Computed values

bare Si(111), with adatoms and rest atoms (2×2), Br atom (bonded to Si of the surface) of reacted HBr (split into Br (on Si) and H (on Si)), areal coverage of 0.65 per square nanometer | HSE06 ΔSCF on r2SCAN+rVV10 geometries (remark: not checked against measurements; the real surface's full reconstruction is left out; other products may be lower) | chemical shift ΔE<sub>b</sub> of the bromine 3d5/2 binding energy relative to bromine bonded to hydrogen in HBr vapour -3.52 eV
hydroxylated anatase TiO2(001), with 4.7 terminal OH per nm², Br atom (in Br2Ti; bonded to Ti; accepting an H bond from O; one of 2 alike) of the adsorbed product of the step O-H* + O-TiBr3* → (O)2TiBr2* + HBr (earlier: TiBr4 binds at O-H and loses Br as HBr), coverage 0.78 per nm² | PBEsol ΔSCF on r2SCAN+rVV10 geometries (remark: not checked against measurements; the real surface's full reconstruction is left out; the product may have lower forms) | chemical shift ΔE<sub>b</sub> of the bromine 3d5/2 binding energy relative to bromine bonded to titanium in TiBr<sub>4</sub> vapour -1.35 eV